* NpInNa<sub>2</sub>Cl<sub>6</sub> [R3, No. 146]: r2SCAN+rVV10 shifted to the HSE06 gap lowest photon energy with direct absorption coefficient α<sub>dir</sub> ≥ 1 μm⁻¹ 4.71 eV, calculated absorption onset relative to the band gap 0.96 eV, lowest photon energy with direct absorption coefficient α<sub>dir</sub> ≥ 10 μm⁻¹ 4.93 eV, absorption coefficient at 589 nm from direct transitions 0.00 per μm, theoretical maximum power conversion efficiency of a 0.5 μm thick solar cell from direct absorption 0.1 %